{"compound": "Y4GaSbN", "space_group": "Cmcm", "method": "r²SCAN", "Sb quadrupolar coupling constant CQ (absolute value) [MHz]": 96.5, "highest-frequency Sb NQR line [MHz]": 28.5, "N-site Vzz [×10²¹ V/m²]": 3.75, "EFG asymmetry parameter η at the N site": 0.00, "N quadrupolar coupling constant CQ (absolute value) [MHz]": 1.86, "highest-frequency N NQR line [MHz]": 1.39}